{"formula": "Sc₃MgO", "sg": "No. 65", "xc": "MACE-MPA-0 (machine-learned potential)", "bulk modulus [GPa]": 86}
{"formula": "YCa₃NP₂", "sg": "No. 71", "case": "uniaxial strain ε = -1.5% along [001]", "xc": "DFT (r2SCAN)", "calculated Eg^dir [eV]": 1.205}
{"formula": "RuMoSi", "sg": "No. 187", "xc": "hybrid DFT (HSE06)", "calculated VBM–CBM gap [eV]": 0.0}
{"formula": "Sn₂Pt₅", "sg": "No. 123", "case": "uniaxial strain ε = -1% along [110]", "xc": "DFT (r2SCAN)", "density of electronic states g(E) within roughly 0.2 eV on either side of the Fermi level [states/eV per atom]": 0.196, "strain energy [meV/atom]": 1.166, "longitudinal stress in uniaxial tension (+) or compression (−) [GPa]": -2.193}